Simulation summary

ZnW₂V₂Ti₂ (I4/mmm, No. 139)
functional: DFT-LDA
formation energy from the elements: -0.10 eV atom⁻¹

aluminum sulfide (I4₁/amd, No. 141)
functional: r2SCANh
formation energy from the elements: -1.27 eV atom⁻¹
experimental value: Al2S3 (P61): formation enthalpy -172.9 kcal/mol, or -1.5 eV/atom (298 K, combustion microbomb calorimetry)

MgAs₂ (I4₁22, No. 98)
functional: r2SCAN meta-GGA
formation energy from the elements: -0.42 eV atom⁻¹

VNbYCaO₆ (Pc, No. 7)
functional: r2SCAN+U
formation energy from the elements: -3.25 eV atom⁻¹

Ni4Ta2O9 (P-3c1)
functional: r2SCAN meta-GGA
formation energy from the elements: -2.08 eV atom⁻¹

Ca3Sc4O8 (Cmcm)
functional: r2SCAN meta-GGA
formation energy from the elements: -3.37 eV atom⁻¹

YB (Cmcm, No. 63)
functional: r2SCAN+rVV10
formation energy from the elements: -0.46 eV atom⁻¹

ordered Mg₀.₅Zn₁.₅NI (Pbca, No. 61)
functional: r2SCAN+rVV10
formation energy from the elements: -0.52 eV atom⁻¹

GaGeAs (P3m1, No. 156)
functional: r2SCAN+rVV10
formation energy from the elements: -0.27 eV atom⁻¹

ZnBe4Se5 (I-4m2)
functional: r2SCAN meta-GGA
formation energy from the elements: -0.90 eV atom⁻¹

GaBa₂LiP₂S (I4̄m2, No. 119)
functional: r2SCAN meta-GGA
formation energy from the elements: -1.32 eV atom⁻¹

ordered Al₂Sn₀.₅Ge₀.₅Te (I4̄2m, No. 121)
functional: r2SCAN+rVV10
formation energy from the elements: -0.18 eV atom⁻¹

Li2MgZnAs2 (P-4m2)
functional: r2SCAN meta-GGA
formation energy from the elements: -0.75 eV atom⁻¹

Ga₁₂HgCs₄Sb₆P₄ (R3̄, No. 148)
functional: r2SCAN meta-GGA
formation energy from the elements: -0.36 eV atom⁻¹

La2Si3O9 (P63/m)
functional: r2SCAN0
formation energy from the elements: -3.43 eV atom⁻¹

TiZrBi₂O₇ (P4₁, No. 76)
functional: HSEsol
formation energy from the elements: -2.41 eV atom⁻¹

ordered Mg₀.₅Cd₀.₅GeAs₂ (I4̄, No. 82)
functional: r2SCAN+rVV10
formation energy from the elements: -0.24 eV atom⁻¹

GeBrF (Pna2₁, No. 33)
functional: r2SCAN meta-GGA
formation energy from the elements: -1.36 eV atom⁻¹

MnCs₃O₄ (Pnma, No. 62)
functional: r2SCAN+U
formation energy from the elements: -1.79 eV atom⁻¹

GaZn₂Cu₃ (Pmma, No. 51)
functional: r2SCAN meta-GGA
formation energy from the elements: -0.10 eV atom⁻¹

MoWTiO₈ (P2₁, No. 4)
functional: r2SCAN+rVV10
formation energy from the elements: -2.51 eV atom⁻¹

ThIn₂O₄ (P4/mmm, No. 123)
functional: r2SCAN meta-GGA
formation energy from the elements: -2.61 eV atom⁻¹

Ge₅S₆ (C2/m, No. 12)
functional: r2SCAN+D4
formation energy from the elements: -0.30 eV atom⁻¹

CaSc2O4 (Imma)
functional: r2SCAN meta-GGA
formation energy from the elements: -3.55 eV atom⁻¹